| compound | space group | theory | remark | excess enthalpy over a mechanical mixture of F-43m MnRuNiGa and F-43m MnFeNiGa [meV atom⁻¹] |
|---|---|---|---|---|
| Mn4Fe3RuNi4Ga4 | P-43m | hybrid DFT (HSE06) | doubtful | -79.88 |